DFT results

Q: What does HSE06-D3(BJ)//r2SCAN+rVV10 give for the reaction Ru(EtCp)2 → Ru(EtCp)* + EtCp* (opening one of the surface's Si-N bonds; Ru(EtCp)2 = bis(ethylcyclopentadienyl)ruthenium) on non-crystalline Si3N4 with areal densities of 4.3 F and 4.3 NH per square nanometre (1.16 nm² cell) (remark: r2SCAN+rVV10 missed its lab check on barriers; crowded by its periodic images; its edge-sharing tetrahedra may be unusually reactive; one patch of a glass that a learned potential made; the slab has a lower form)?
A: The Ea from the adsorbed state is 2.99 eV.

Task: estimate the RPBE//r2SCAN+rVV10 result for the reaction C5H9O2* + H2 → tBuCOOH + H* at a full inhibitor layer of pivalic acid (bound by tBuCOOH → C5H9O2* + ½ H2; 3.8 per nm²) on bare Ru(0001) (1.57 nm² cell) (remark: r2SCAN+rVV10 missed its lab check on layers' densities and losses; a bond of the adsorbed molecule is much longer than in the gas).
Answer: Ea from the adsorbed state 0.56 eV